Computed values

Calculations on ordered CaRuSn<sub>0.5</sub>Si<sub>0.5</sub> (P4mm) with DFT (r2SCAN) yield a theoretical band-gap energy (incl. SOC) of 0.00 eV.